{"compound": "V_O near the SiO2/4H-SiC(1-100) interface", "system": "4.4 Å into the amorphous SiO2 from interface 1, at a site bonded to 2 Si", "method": "HSE06", "remark": "one site in one model; this method missed its lab check", "+2/0 CTL referenced to the 4H-SiC VBM [eV]": 0.61, "energy of the 4H-SiC CBM above the +2/0 transition level [eV]": 2.52, "+2/0 trap level above the valence band edge of amorphous SiO2 [eV]": 2.88, "EC − Et (+2/0, a-SiO2) [eV]": 4.59}